Calculated properties

[one-shot HSE06 on r2SCAN+rVV10 orbitals and geometries] free-standing (111) slab of polar orthorhombic (Pca21) HfO2 with 6 cation layers, polar axis c, with 1 × (OH⁻ added on the positive face and H⁺ added on the negative face), doped with 1 Ti for Hf per 45 Å² cell, dopants in the outermost cation layer at the polarization's negative face (remark: not checked against measurements): solution energy relative to rutile TiO2 and monoclinic HfO2 = 0.177 eV per Ti
[HSE06] ordered Hf0.5Zr0.5O2 [#7], N(O) center, at an O site coordinated by 2 Hf and 1 Zr (mean distance 2.11 Å), magnetic moment 1 μB in charge state +2 and 0 μB in charge state +1, metastable configuration in charge state +2 (remark: such energies were too low in their lab check): photon energy of vertical emission on electron capture at charge +2, if radiative = 2.60 eV, E_abs for electron photoemission to the conduction band from q = +1 (vertical) = 5.35 eV
[RPBE ΔSCF on r2SCAN+rVV10 geometries] bare W(110), surface W atom (bonded to 10 W, and to Cl and Sn of the adsorbate; 0.1 Å above the adsorbate-free surface's top heavy atom; one of 2 alike) beside reacted SnCl4 (split into Sn (on W) and 4 × Cl (on W)), coverage 0.88 per nm² (remark: its lab check passed, but had no case like this; other products may be lower): W 4f7/2 core-level binding energy (CLBE, Fermi-level reference, aligned to one measured peak) = 31.23 eV, W 4f7/2 relative binding energy (substrate line set to zero) = -0.16 eV
[rev-vdW-DF2] single Pt adatom on monolayer h-BN (remark: the same calculation in r2SCAN+rVV10 missed its lab check on metal adatoms): adsorption energy referenced to the isolated gas-phase atom (negative if bound) = -1.806 eV
[r2SCAN+rVV10] polar o-phase (Pca21) Hf0.5Zr0.5O2 (001) layer between two grounded Nb (001) contacts, film: 8 cation layers, ordered alloy, single domain, electrodes: BCC Nb strained to film, interfaces: abrupt, polarization reference: cubic fluorite (remark: this method missed its lab check; includes any change in the interface's bonding): ferroelectric modulation of the electron barrier height (polarisation away from minus towards the electrode) = 0.33 eV, λ_eff = 0.029 Å
[RPBE] isolated Sn adatom at the B-type step (triangular microfacet) on Ru(0001): adsorption energy difference between the foot of the step and the terrace (step minus terrace, negative if the step is favored) = -0.562 eV
[r2SCAN ΔSCF on r2SCAN+rVV10 geometries] bare wurtzite ZnO(10-10) surface, surface Zn atom (bonded to 3 O, and to Si of the adsorbate; 0.3 Å above the adsorbate-free surface's top heavy atom) beside the adsorbed product of the step SiCl3* → SiCl2* + Cl* (earlier: Si2Cl6 dissociates at its bond to SiCl3; SiCl3 = trichlorosilyl), coverage = 0.75/nm2 (remark: its lab check passed, but had no case like this; its calibration, in a metal, may not carry over; the product may have lower forms): Zn 2p3/2 binding energy (referenced to the vacuum level of the adsorbate-free surface, calibrated to one measured line) = 1026.60 eV
[r2SCAN] amorphous InGaZnO4 of low density (5.53 g/cm³), O atom (bonded to 3 In and 1 Zn; 2.70 Å from the defect) at an O vacancy with one H 2.5 Å away (charge -1; as H on metal; the missing O was bonded to 4 In; the metals nearest to the vacant site are In at 1.9 Å, In at 2.0 Å, In at 2.5 Å, In at 2.7 Å and Ga at 3.6 Å) (remark: such values missed their lab check; a learned potential made the glass; metals trap two of the electrons, and in HSE06 such forms are almost never as stable as charge +1; includes a lasting rearrangement of the glass): ¹⁷O quadrupolar coupling constant C_Q = 0.72 MHz, quadrupolar asymmetry parameter η_Q = 0.52
[ωB97M-V/SMD//B3LYP-D4] third transition state in the aqueous cleavage of the Si-N bond of Si(CH3)2(NH2)-NHSiH3 (a cluster model of SiCN) by HF with HCl, 3 further explicit waters, etchant at 1 mol/L, its parts already together, associative path; at this point: Si-N breaks (remark: the vibrations don't confirm a saddle): Si-N WBO (bond to leaving group) = 0.15, intrinsic atomic orbital (IAO) charge on the Si center = 1.70 e, net atomic charge of the leaving N from IAO population analysis = -1.00 e
[PBEsol on HSE06 geometries] wurtzite GaN, Be(Ga)–In(Ga) complex, charge 0, spin 1/2, about C1 symmetry, nucleus: In with 4 N at 2.10 to 2.12 Å, part of the defect, 3.82 Å from the atom with the most spin (remark: the sign means little, as η is near 1): indium-115 quadrupole coupling constant eQV_zz/h = -59.0 MHz
[LAK + Landauer transport] twinned bicrystal of MnP-type NiSi with boron in the interstices of its (110) twin boundary, solute coverage 1.47 atoms/nm² (remark: the same calculation in r2SCAN missed its lab check on pure metals' clean boundaries; may not be converged): excess specific resistance relative to the clean boundary = 0.4 fΩ m², resistance-area product = 1.59 fΩ m², electron reflection coefficient R (mean) = 48.8 %, G/A (Landauer) = 0.3068 ×10¹⁵ S/m²
[RPBE-D3(0) on r2SCAN+rVV10 geometries] one Br atom on free-standing pristine monolayer 1H-WSe2 (remark: r2SCAN+rVV10 missed the one such barrier measured; bonds of the sheet break open; new bonds form within the sheet; the atom probably desorbs more easily than it passes; partly strain, at r2SCAN+rVV10's lattice constant): ΔE‡ for passage through the sheet (from the landing site) = 8.07 eV
[HSE06 on r2SCAN+rVV10 geometries] polar orthorhombic (Pca21) HfO2 with Y on 6.25% of the cation sites and Nb on 6.25% of the cation sites, (001) film at 0% biaxial strain, one quasi-random Hf28Y2Nb2O64 cell, uniform polarization reversal with oxygen crossing the cation planes, through Pbcm: calculated electronic band gap (at the transition state) = 4.73 eV
[LAK on r2SCAN geometries] amorphous indium gallium zinc oxide with an atomic ratio of In:Ga:Zn = 4:1:1, O atom (bonded to 3 In and 1 Ga; 2.84 Å from the defect) at interstitial H (charge -1; as H on metal; nearest metals Zn at 1.8 Å, In at 1.8 Å, Zn at 3.2 Å, Ga at 3.4 Å and Ga at 3.7 Å) (remark: such values missed their lab check; a learned potential made the glass; usually not the lowest form at this charge; includes a lasting rearrangement of the glass; the sign means little, as η is near 1): ¹⁷O quadrupolar coupling constant C_Q = -2.69 MHz
[TASK on r2SCAN geometries] InAlP2 (P-4m2) with Te on 6.25% of the P sites (1.4×10²¹ cm⁻³), ordered alloy, periodic array of neutral dopants, at the undoped r2SCAN lattice, no spin-orbit coupling (remark: the same calculation in HSE06 missed its lab check; the sampled k-points may miss some valleys): Fermi energy measured from the top of the valence band = 2.763 eV, m*_e,opt = 0.461 m_0, bare plasma energy = 2.02 eV
[HSE06 on r2SCAN geometries] amorphous indium gallium zinc oxide with an atomic ratio of In:Ga:Zn = 2:1:3, Zn atom (bonded to 4 O; 3.49 Å from the defect) at an O vacancy (charge 0; the missing O was bonded to 3 In and 1 Zn; nearest metals Zn at 1.9 Å, In at 1.9 Å, In at 2.1 Å, In at 2.3 Å and Ga at 3.3 Å) (remark: such values missed their lab check; a learned potential made the glass): nuclear quadrupole coupling constant C_Q of ⁶⁷Zn = 13.0 MHz